First-principles data

According to DFT-r2SCAN, In3GaAs3Sb in Pm (+1.5% uniaxial strain along [001]) has an average volume per atom of 28.9 Å3/atom.